Computed values

rev-vdW-DF2+SOC predicts that VMo2PtTe8 (P2/m) has a density of states within about 0.4 eV of the Fermi level of 0.663 states/eV per atom, a largest spin moment on one atom of 1.540 μB and a largest orbital moment on one atom, in size of 0.039 μB.